With PBE+rVV10L, we obtain for a sheet of BiSbS3 [C2/m] (2 layers) an electron affinity (EA) of 4.99 eV.